DFT results

[DD-PBE0 on HSE06 geometries] monoclinic ZrO2, Pb dopant on a Zr site, charge -1, spin 1/2, about C1 symmetry, nucleus: Zr with 7 O at 2.00 to 2.28 Å, 3.95 Å from the atom with the most spin (remark: this charge is never the stable one; the isotropic part is numerically unsure by about 3 MHz; the isotropic part lacks core polarization): a_iso(⁹¹Zr) = -3.24 MHz
[DD-PBE0 on HSE06 geometries] ordered Hf0.5Zr0.5O2 (#7), Sr dopant on a Hf site neighboring an O-site vacancy, polar orthorhombic phase, Hf and Zr in alternate (001) planes, charge +1, spin 1/2, on the O site with 2 Hf and 1 Zr at a mean 2.11 Å, about C1 symmetry, nucleus: Zr with 7 O at 2.07 to 2.26 Å, 2.07 Å from the atom with the most spin (remark: this charge is never the stable one; the isotropic part is numerically unsure by about 3 MHz; the isotropic part lacks core polarization): a_iso(⁹¹Zr) = 6.34 MHz